Calculated properties

compound	symmetry	case	theory	average strain perpendicular to the loading direction [%]
Co3NiRu3	R3m	+3% uniaxial strain along [0001]	GGA-PBEsol	-0.512